Calculated properties

According to r2SCAN+U, V2OF5 (Pc) has an absolute difference between majority- and minority-spin VBM energies of 2.78 eV and a spin splitting between the conduction band edges of 1.11 eV.
According to r2SCAN, Fr2NaRuF6 (Fm-3m, no. 225) has an absolute difference between majority- and minority-spin VBM energies of 0.37 eV and a spin splitting between the conduction band edges of 1.33 eV.